At the DFT (LDA) level, ordered BaS0.5Se0.5 in R-3m (fixed Pb2SSe cell) shows a calculated E_g^dir of 1.078 eV.
At the GW (G0W0@r2SCAN) level, Ag2GeSeTe2 in Cmc21 shows a calculated E_g^dir of 0.575 eV.
At the DFT-HSE06 level, Ga5NP4 in R3m shows a calculated E_g^dir of 0.308 eV and a direction-averaged hole mass m_h (harmonic mean) of 0.227 m_0.
According to DD-PBE0, paraelectric BaAl2O4 (+1.8% [1-100]/[0001] shear strain) has a calculated E_g^dir of 7.452 eV. Experiment gives unstrained BaAl2O4 (P63) a band gap of 5.8 eV (approximate).
According to DD-r2SCANH, Na2LaBiS4 in P2/m has a calculated E_g^dir of 3.321 eV.
According to DD-r2SCANH+SOC, K2TaNbO6 in Imm2 (+2% biaxial strain in the (010) plane) has a calculated E_g^dir of 4.550 eV.
According to HSEsol, Ga5AlN6 in P31m has a calculated E_g^dir of 3.563 eV.
At the evGW0@r2SCAN level, CdHg2ZnTe4 in P-4m2 (+2% biaxial strain in the (110) plane) shows a calculated E_g^dir of 0.597 eV.
At the r2SCANh level, ordered Cs0.5K0.5BiO2 in C2 shows a calculated E_g^dir of 3.175 eV.
According to r2SCANh+SOC, RbICl2 in P63/mmc has a calculated E_g^dir of 2.987 eV.
According to DFT-HSE06, InGa4AlSb6 in P3m1 (-3% uniaxial strain along [11-20]) has a calculated E_g^dir of 0.387 eV, a strain energy per atom of 7.483 meV atom⁻¹ and a stress along the uniaxial loading direction (positive for tension) of -2.713 GPa.
According to DFT-HSE06, CaGeO3 perovskite in Pnma (+0.5% uniaxial strain along [001]) has a calculated E_g^dir of 3.949 eV.
According to DFT-PBEsol, Li2HfF6 in P-31m has a calculated E_g^dir of 7.744 eV.
According to DSH, BaSi4O9 in C2 (fixed PbSi4O9 cell) has a calculated E_g^dir of 8.585 eV.
At the HSE12 level, CdSe in Fm-3m (+2% (001) biaxial strain) (remark: doubtful) shows a calculated E_g^dir of 1.888 eV. Experimentally, unstrained CdSe (P63mc) has a band gap of 1.73 eV (bulk).
According to r2SCAN+D3(BJ)-ATM, BaHfSb2O8 in C2/m has a calculated E_g^dir of 3.252 eV.
According to DFT-HSE06, SrAgP in P63/mmc (fixed BaAgP cell) has a calculated E_g^dir of 0.405 eV.
According to HISS, ordered In0.5Ga0.5Y2P3 in Cm has a calculated E_g^dir of 0.668 eV.
According to DFT-HSE06, Y2SSe2 in Immm (+3% biaxial (100) strain at constant perpendicular cell length) has a calculated E_g^dir of 2.489 eV.
At the OFR2 level, 10H-SiC in P3m1 (P = 12 GPa) shows a calculated E_g^dir of 3.176 eV. When SiC (3C, F-43m) at ambient pressure is measured, the smallest direct gap is 5.8 eV (X5v-X1c critical point transition, assigned with band calculation, reflectivity).
At the v2-sregTM level, CsK2AgO2 in I4/mmm shows a calculated E_g^dir of 1.712 eV.
According to DD-RSH-CAM, CsK2RbAu2P2 in Pm (+2% biaxial strain in the (001) plane) has a calculated E_g^dir of 1.954 eV.
At the DFT-HSE06 level, AlSb in P42/mnm (uniaxially strained by -1% along [110]) shows a calculated E_g^dir of 1.453 eV, a strain energy per atom of 0.543 meV atom⁻¹ and a stress along the uniaxial loading direction (positive for tension) of -0.542 GPa. Experimentally, unstrained AlSb (zincblende, F-43m) has a smallest direct gap of 2.39 eV (0 K).
According to DFT (LDA), ZrTi2Pt3Si3 in P3m1 (+2% biaxial strain in the (0001) plane) has a calculated E_g^dir of 1.319 eV.
At the DFT-PBEsol level, Na2CaGeCl6 in R3 (P = 0.5 GPa) shows a calculated E_g^dir of 4.005 eV.
At the DFT-HSE06 level, GaAlNP in Pmc21 (at 3 GPa) shows a calculated E_g^dir of 1.269 eV.
According to r2SCAN+SOC, ordered Mg0.5Hg0.5Se0.75Te0.25 in R3m (-1% (11-20) biaxial strain) has a calculated E_g^dir of 0.220 eV.
At the DD-PBE0 level, YWN3 in Pm shows a calculated E_g^dir of 1.462 eV.
According to DFT-PBEsol, Ca3Ga3Ge2SbO14 in P321 (fixed Sr3Ga3Ge2SbO14 cell) has a calculated E_g^dir of 3.005 eV.
According to evGW@r2SCAN, GaAl2P2As in P3m1 has a calculated E_g^dir of 2.914 eV.
According to mBJ, LiAg2SbS4 in I-4 (uniaxially strained by -0.5% along [110]) has a calculated E_g^dir of 1.684 eV.
At the LDA (VWN) level, ordered MoS0.5SeTe0.5 in Pm (-1% (001) biaxial strain) shows a calculated E_g^dir of 1.242 eV.